DFT results

TaV3C2 (Imma), (001) surface
functional: DFT-r2SCAN
specific surface energy: 3.2 J m-2

Ta2MoIr (No. 225), (111) surface plane
functional: DFT-r2SCAN
specific surface energy: 3.0 J m-2

NiPdAl2 (P4/mmm), (103) surface, no spin
functional: DFT-r2SCAN
specific surface energy: 1.7 J m-2

Sc2RuRh (No. 225), (111) surface plane
functional: DFT-r2SCAN
specific surface energy: 2.1 J m-2

Na2CuTaSe4 (No. 15), (100) surface plane
functional: DFT-r2SCAN
specific surface energy: 0.1 J m-2

Bi4Cu3V2O14 (No. 2), (011) surface plane
functional: r2SCAN+U
specific surface energy: 0.7 J m-2

LuAg8Mg16Ga7Te32 (No. 121), (211) surface plane
functional: DFT-r2SCAN
specific surface energy: 0.4 J m-2

Hf2Si (I4/mcm), (112) surface
functional: DFT-PBEsol
specific surface energy: 2.4 J m-2